Simulation summary

Compound & Symmetry & Case & Theory & Remark & Result \\
\hline
CaMoO4 & I41/amd & Nb substituting for Mo, 1 in 6 & DFT-r2SCAN & - & total spin moment m$_{s}$ of the cell 1 μ_B; maximum atom-resolved spin moment 0.218 μ_B \\
ScGe$_{3}$ & Cmcm, no. 63 & neutral missing Sc atom (V$_\text{Sc}$), 32-site supercell, μ_Ge at the Ge-rich limit & DFT (LDA) & doubtful: it includes the strain energy of another functional's geometry & defect formation enthalpy ΔH$_{f}$ 2.02 eV \\
NiScF$_{5}$ & C2/c, no. 15 & neutral Ni on the Sc site (Ni$_\text{Sc}$), 28 atoms per supercell, pure elements as reference & DFT-HSE06 & not the ground state; doubtful: it includes the strain energy of another functional's geometry & defect formation enthalpy ΔH$_{f}$ 9.79 eV \\
Ga$_{5}$Co$_{6}$Hf(010) & Cmmm, no. 65 & d$_{slab}$ = 6.1 Å & DFT-HSE06 & - & D(E) averaged from about 0.2 eV below to about 0.2 eV above E$_{F}$ 0.268 states/eV per atom; spin polarization near E$_{F}$ 27.02 %; maximum atom-resolved spin moment 1.819 μ_B \\
CuPt$_{4}$NiCo$_{4}$ & Cm, no. 8 & - & DFT-r2SCAN & - & total magnetic moment per atom 1.01 μB per atom \\
TiZr$_{2}$S$_{3}$Se$_{3}$ & Cm, no. 8 & - & HSEsol & - & calculated band gap 0.77 eV \\
Al$_{4}$NPAs$_{2}$ & Pmm2, no. 25 & neutral missing As atom (V$_\text{As}$), 32 atoms per supercell, pure elements as reference & MACE-MPA-0 (machine-learned potential) & - & defect formation enthalpy ΔH$_{f}$ 1.89 eV \\
TaAsTe & Immm & (001) surface, 6.4 Å film & DFT-PBEsol & doubtful & D(E) averaged from about 0.2 eV below to about 0.2 eV above E$_{F}$ 0.633 states/eV per atom \\
BaCaAu2 & P4/mmm & - & DFT-PBEsol & - & formation energy from the elements -0.70 eV atom⁻¹ \\
In$_{5}$PdSc & P4/mmm, no. 123 & Ta-for-Sc substitution (Ta$_\text{Sc}$), 1 out of 4 & DFT-r2SCAN & - & D(E) averaged from about 0.4 eV below to about 0.4 eV above E$_{F}$ 0.415 states/eV per atom \\
Mo$_{3}$RbS$_{3}$ & P6$_{3}$/m, no. 176 & Cs-for-Rb substitution (Cs$_\text{Rb}$), 1 out of 4 & WC & doubtful: it includes the strain energy of another functional's geometry & ΔE$_{sub}$ -0.21 eV \\
Rb2VSe5 & C2 & - & DFT-PBEsol & not the ground state & mean atomic volume 32.0 Å³/atom \\